VRuPdSi3 (Pmm2) by PBEsol => density of states within about 0.2 eV of the Fermi level 0.477 states/eV per atom
Mo3Si2 (P4/mbm) by r2SCAN+D3(BJ) => density of states within about 0.2 eV of the Fermi level 0.581 states/eV per atom
Rh4Zn3As (I4/mmm), keeping the Rh4Zn3Sb lattice by optB88-vdW => density of states within about 0.2 eV of the Fermi level 0.303 states/eV per atom
In4N2AsSb (P-4m2), [100] axis strained by +1.5%, remaining dimensions unchanged by PBEsol => density of states within about 0.2 eV of the Fermi level 0.263 states/eV per atom, energy relative to the unstrained cell 1.667 meV/atom, uniaxial stress, positive in tension 1.657 GPa
LuNdO2 (R-3m) by PBEsol => density of states within about 0.2 eV of the Fermi level 1.564 states/eV per atom, mean Fermi velocity 1.034 10⁵ m/s, spin polarisation near the Fermi level 82.61 %, largest spin moment on one atom 3.245 μB
ThCr2Si2-type BaRh2As2, [001] axis strained by +2%, remaining dimensions unchanged by PBEsol => density of states within about 0.2 eV of the Fermi level 0.640 states/eV per atom, energy relative to the unstrained cell 2.330 meV/atom, uniaxial stress, positive in tension 1.914 GPa
VAl8 (I4/mmm) by optB86b-vdW => density of states within about 0.2 eV of the Fermi level 0.614 states/eV per atom, spin polarisation near the Fermi level 4.53 %, largest spin moment on one atom 0.664 μB
Hf4Ru3Zn (P4/mmm) by PBEsol => density of states within about 0.2 eV of the Fermi level 0.275 states/eV per atom, shear modulus (Hill average) 89.56 GPa, Young's modulus (Hill average) 231.1 GPa, elastic constant C11 333.6 GPa, elastic constant C12 115.3 GPa, elastic constant C13 122.7 GPa
HfZr3Ni2Ge2Si2 (Cm) by LDA (remark: doubtful: the average over energy may be far from the value at the Fermi level itself, and can even change the other way) => density of states within about 0.2 eV of the Fermi level 0.582 states/eV per atom
Al3Se2 (R-3m) by LAK => density of states within about 0.2 eV of the Fermi level 0.278 states/eV per atom
Au4Pt3 (Imm2) by GAM => density of states within about 0.2 eV of the Fermi level 0.690 states/eV per atom
YScSb (P4/nmm) by WC => density of states within about 0.2 eV of the Fermi level 0.901 states/eV per atom, shear modulus (Hill average) 44.77 GPa, Young's modulus (Hill average) 112.6 GPa, elastic constant C11 120.1 GPa, elastic constant C12 61.82 GPa, elastic constant C13 43.35 GPa
Ba3ScPt4 (P4/mmm) by PBEsol+SOC => density of states within about 0.2 eV of the Fermi level 0.320 states/eV per atom
EuPo (Fm-3m) by r2SCAN => density of states within about 0.2 eV of the Fermi level 1.446 states/eV per atom, mean Fermi velocity 0.476 10⁵ m/s, spin polarisation near the Fermi level 99.94 %, largest spin moment on one atom 6.587 μB
AuCu2In2 (I4mm) by PBEsol => density of states within about 0.2 eV of the Fermi level 0.359 states/eV per atom
Zr6AgSn (Pm-3) by WC => density of states within about 0.2 eV of the Fermi level 0.648 states/eV per atom
CoNiCuAl (P4mm) by r2SCAN+rVV10 => density of states within about 0.2 eV of the Fermi level 0.655 states/eV per atom, mean Fermi velocity 3.196 10⁵ m/s, spin polarisation near the Fermi level -44.02 %, largest spin moment on one atom 1.856 μB
V2O (P-3m1) by vdW-DF-cx => density of states within about 0.2 eV of the Fermi level 0.696 states/eV per atom, mean Fermi velocity 2.448 10⁵ m/s
Mn2Rh3As (P-3m1), keeping the Mn2Rh3Sb lattice by r2SCAN => density of states within about 0.2 eV of the Fermi level 0.346 states/eV per atom, spin polarisation near the Fermi level 81.86 %, largest spin moment on one atom 3.946 μB
1T-PdSe2 (P-3m1), +2.4% uniaxial strain along [0001], other dimensions held by HSE12s => density of states within about 0.2 eV of the Fermi level 0.295 states/eV per atom, mean Fermi velocity 4.590 10⁵ m/s
Zr3PbO (Cmcm) by PBEsol => density of states within about 0.2 eV of the Fermi level 0.751 states/eV per atom
Ti5Cr (Cmmm) by r2SCAN+rVV10 => density of states within about 0.2 eV of the Fermi level 1.117 states/eV per atom
NbMo7 (P4/mmm) by MS0 => density of states within about 0.2 eV of the Fermi level 0.507 states/eV per atom
Ba2InAsP (P21/m), at 0.5 GPa by r2SCAN => density of states within about 0.2 eV of the Fermi level 0.407 states/eV per atom